DFT results

Calculations on NbTiC2 (space group No. 166) with r²SCAN+rVV10 yield a DOS within ~0.4 eV of E_F of 0.301 states/eV per atom.